| Compound | Case | Method | Remark | Fermi level position above the In0.5Ga0.5As VBM where the stable charge state changes between +4 and +2 [eV] |
|---|---|---|---|---|
| As vacancy–H complex in the interface region of Al2O3 on the As-terminated (001) surface of In0.5Ga0.5As | 1.1 Å deep in In0.5Ga0.5As, interface 1, top As-terminated In0.5Ga0.5As(001)/Al2O3 interface | DFT-HSE06 | one site in one model; one charge is only metastable; the passivant doesn't stay bonded at the defect; its depth differs with its charge; this method missed its lab check | -0.64 |